Calculated properties

When W4Te7S (Pm) (+0.75% biaxial strain in the (001) plane) is calculated with optB88-vdW, the density of states within about 0.4 eV of the Fermi level is 0.281 states/eV per atom.
We ran r²SCAN on trigonal Sn₃Ge₂Si (P3m1) (+0.75% isotropic strain within the (0001) plane) and found that its density of states within about 0.4 eV of the Fermi level is 0.112 states/eV per atom, its energy relative to the unstrained cell is 1.033 meV/atom and its mean in-plane stress, positive in tension is 0.846 GPa.